formula  functional  remark  result
a-Si<sub>38</sub>Te<sub>57</sub>Se<sub>5</sub>  r²SCAN+rVV10  a learned potential made the glass  density ρ 4.170 g/cm3; modulus of elasticity in tension 18.8 GPa; mean coordination number ⟨r⟩ 2.77; average bond length d<sub>avg</sub> 2.504 Å; formation energy per atom -0.00367 eV/atom
amorphous 32.4HfO<sub>2</sub>·15.6La<sub>2</sub>O<sub>3</sub>·28.9SiO<sub>2</sub>·23.1ZrO<sub>2</sub>  r2SCAN  a learned potential made the glass  static dielectric constant 17.1
a-As<sub>26</sub>Te<sub>29</sub>Se<sub>45</sub>  r²SCAN with HSE06's shift  a learned potential made the glass; this method failed a lab check: Tauc gap, between like materials  computed Tauc gap 1.05 eV
a-Ge<sub>30</sub>Te<sub>70</sub>  a learned potential  -  density ρ 5.301 g/cm3; atom density 28.73 atoms/nm³; average coordination 2.718
amorphous La<sub>50</sub>Ni<sub>44</sub>P<sub>6</sub> alloy  r2SCAN  a learned potential made the glass  density ρ 6.881 g/cm3; mean coordination number ⟨r⟩ 11.2; average bond length d<sub>avg</sub> 3.176 Å; formation energy per atom -0.363 eV/atom
a-Si<sub>0.55</sub>Ca<sub>0.18</sub>Mg<sub>0.18</sub>Al<sub>0.09</sub>O<sub>0.608</sub>N<sub>0.658</sub>  r²SCAN with HSE06's shift  a learned potential made the glass  computed Tauc gap 4.90 eV; refractive index at 633 nm 1.844
a-Ge<sub>21</sub>Te<sub>11</sub>Se<sub>68</sub>  r²SCAN with HSE06's shift  a learned potential made the glass; this method failed a lab check: Tauc gap, between like materials  computed Tauc gap 1.54 eV
a-Al<sub>0.37</sub>Si<sub>0.33</sub>B<sub>0.3</sub>O<sub>1.19</sub>N<sub>0.316</sub>  r²SCAN+rVV10  a learned potential made the glass  density ρ 2.491 g/cm3; modulus of elasticity in tension 100 GPa; average coordination number of the cations 3.82; average bond length d<sub>avg</sub> 1.661 Å; formation energy per atom -2.46 eV/atom
amorphous 55Ga<sub>2</sub>O<sub>3</sub>·45SnO<sub>2</sub>  r²SCAN+rVV10  a learned potential made the glass  density ρ 5.693 g/cm3; modulus of elasticity in tension 123 GPa; average coordination number of the cations 4.98; average bond length d<sub>avg</sub> 1.954 Å; formation energy per atom -1.91 eV/atom
a-Si<sub>85</sub>N<sub>5</sub>O<sub>10</sub> (mass density 2.353 g cm⁻³)  r²SCAN+rVV10  a learned potential made the glass  modulus of elasticity in tension 117 GPa; average bond length d<sub>avg</sub> 2.237 Å; formation energy per atom -0.258 eV/atom; hydrostatic pressure -0.57 GPa
a-Ge<sub>32</sub>As<sub>13</sub>Se<sub>45</sub>S<sub>10</sub>  r²SCAN+rVV10  a learned potential made the glass  density ρ 4.219 g/cm3; modulus of elasticity in tension 21.3 GPa; mean coordination number ⟨r⟩ 2.73; average bond length d<sub>avg</sub> 2.391 Å; formation energy per atom -0.154 eV/atom
a-Si<sub>0.62</sub>B<sub>0.27</sub>Ca<sub>0.11</sub>O<sub>1.298</sub>N<sub>0.305</sub>  r²SCAN+rVV10  a learned potential made the glass  density ρ 2.338 g/cm3; modulus of elasticity in tension 69.6 GPa; average coordination number of the cations 3.92; average bond length d<sub>avg</sub> 1.729 Å; formation energy per atom -2.50 eV/atom